Calculated properties

Task: estimate the optB88-vdW//r2SCAN+rVV10 result for (benzene)(1,3-cyclohexadiene)ruthenium adsorbed on Cu2O(100) with 5.6 bridging OH/nm² (model of native copper oxide) (surface cell area 1.43 nm²) (remark: not checked against measurements).
Answer: adsorption energy of the intact molecule, negative when bound -0.97 eV

Q: What does r2SCAN+rVV10 give for HfCl4 adsorbed on a full inhibitor layer of butylphosphonic acid (bound by BuPO3H2 → PC4H10O3* + ½ H2; 5.4 per nm²), less one molecule per cell, on clean W(110) (surface cell area 1.48 nm²) (remark: not checked against measurements; the adsorbed precursor has a lower state, perhaps behind a barrier; the reference layer relaxed to a lower form)?
A: The adsorption energy of the intact molecule, negative when bound is -0.53 eV.

Task: estimate the ωB97M-V//r2SCAN+rVV10 result for H2O adsorbed on a full inhibitor layer of methanesulfonic acid (bound by MeSO3H + OH* → CH3SO3* + H2O; 3.4 per nm²) on amorphous SiO2 film surface with an areal OH density of 4.1/nm² (surface cell area 1.45 nm²) (remark: r2SCAN+rVV10 missed its lab check on layers' densities and losses; one patch of a glass that a learned potential made; the slab has a lower form).
Answer: adsorption energy of the intact molecule, negative when bound -0.58 eV

Task: estimate the r2SCAN+rVV10 result for (cyclopentadienyl)tris(dimethylamido)hafnium adsorbed on a full inhibitor layer of trimethoxy(propyl)silane (bound by Si(nPr)(OMe)3 → SiC6H15O3* + ½ H2; 1.9 per nm²), less one molecule per cell, on bare Ru(0001) (1.57 nm² cell) (remark: not checked against measurements).
Answer: adsorption energy of the intact molecule, negative when bound -2.00 eV

Q: What does rev-vdW-DF2//r2SCAN+rVV10 give for tricarbonyl(cycloheptatriene)molybdenum adsorbed on a full inhibitor layer of acetylacetone (enol) (bound by Hacac + OH* → C5H7O2* + H2O; 3.6 per nm²), less one molecule per cell, on amorphous Al2O3 film surface with an areal OH density of 7.2/nm² (surface cell area 1.11 nm²) (remark: not checked against measurements; one patch of a glass that a learned potential made; the slab has a lower form)?
A: The adsorption energy of the intact molecule, negative when bound is -0.62 eV.

Q: What does rev-vdW-DF2//r2SCAN+rVV10 give for MoCl5 adsorbed on a full inhibitor layer of hexanethiol (bound by HexSH → C6H13S* + ½ H2; 5.6 per nm²), less one molecule per cell, on TiN(100) (clean surface) (surface cell area 1.78 nm²) (remark: not checked against measurements; the adsorbed precursor is ionized, so this holds only at about one per cell)?
A: The adsorption energy of the intact molecule, negative when bound is -0.94 eV.

Q: What does HSE06-D3(BJ)//r2SCAN+rVV10 give for tricarbonyl(trimethylenemethane)ruthenium adsorbed on a full inhibitor layer of benzotriazole (bound by benzotriazole + NH2* → C6H4N3* + NH3; 3.4 per nm²), less one molecule per cell, on a-Si3N4 slab terminated by NH2 (4.3 nm⁻²) and NH (4.3 nm⁻²) (surface cell area 1.16 nm²) (remark: not checked against measurements; one patch of a glass that a learned potential made; the slab has a lower form)?
A: The adsorption energy of the intact molecule, negative when bound is -0.75 eV.

Task: estimate the r2SCAN+rVV10 result for MoCl5 adsorbed on a full inhibitor layer of 3-hexyne (bound by hexyne + H* → C6H11*; 2.5 per nm²) on amorphous HfO2 film surface with an areal OH density of 6.7/nm² (surface cell area 1.19 nm²) (remark: not checked against measurements; one patch of a glass that a learned potential made; the adsorbed precursor is ionized, so this holds only at about one per cell).
Answer: adsorption energy of the intact molecule, negative when bound -1.17 eV

Task: estimate the r2SCAN+rVV10 result for bis(ethylcyclopentadienyl)ruthenium adsorbed on a full inhibitor layer of (dimethylamino)trimethylsilane (bound by SiMe3(NMe2) + H* → SiC3H9* + C2H7N; 2.5 per nm²), less one molecule per cell, on disordered RuO2 layer on Ru(0001), with 3.8 OH per nm² (a model of ruthenium's native oxide) (surface cell area 1.57 nm²) (remark: not checked against measurements; one patch of a glass that a learned potential made).
Answer: adsorption energy of the intact molecule, negative when bound -0.90 eV

Task: estimate the rev-vdW-DF2//r2SCAN+rVV10 result for bis(ethylcyclopentadienyl)ruthenium adsorbed on a full inhibitor layer of aniline (bound by aniline → C6H6N* + ½ H2; 5.4 per nm²), less one molecule per cell, on clean Cu(111) (surface cell area 1.48 nm²) (remark: not checked against measurements).
Answer: adsorption energy of the intact molecule, negative when bound -0.62 eV

Task: estimate the HSE06-D3(BJ)//r2SCAN+rVV10 result for butanethiol adsorbed on Si0.5Ge0.5(100), with OH on each dimer's Si and H on its Ge, on alternate sides of the row (1.22 nm² cell) (remark: not checked against measurements; one random arrangement of the alloy).
Answer: adsorption energy of the intact molecule, negative when bound -0.74 eV

Task: estimate the optB88-vdW//r2SCAN+rVV10 result for tricarbonyl(trimethylenemethane)ruthenium adsorbed on a full inhibitor layer of bis(dimethylamino)dimethylsilane (bound by SiMe2(NMe2)2 → SiC6H17N2* + ½ H2; 2.0 per nm²) on clean Mo(110) (surface cell area 1.54 nm²) (remark: not checked against measurements; it binds more strongly between the inhibitors).
Answer: adsorption energy of the intact molecule, negative when bound -0.60 eV